Calculated properties

Task: estimate the HSE06 on r²SCAN geometries result for an In atom (with a share of the trapped electrons; neighbours O at 2.17, 2.19, 2.26, 2.30 and 2.31 Å; nearest metal In at 2.97 Å; 3.21 Å from the defect) at interstitial H (charge -1; as a hydroxyl; nearest metals Ga at 2.5 Å, Ga at 2.5 Å, Ga at 2.8 Å, Ga at 2.9 Å and In at 3.0 Å) in amorphous InGaZnO4 (remark: such values missed their lab check, which had only other elements; a learned potential made the glass; metals trap two of the electrons, and in HSE06 such forms are almost never as stable as charge +1; includes a lasting rearrangement of the glass).
Answer: QCC C_Q for In-115 131 MHz and electric field gradient asymmetry parameter 0.21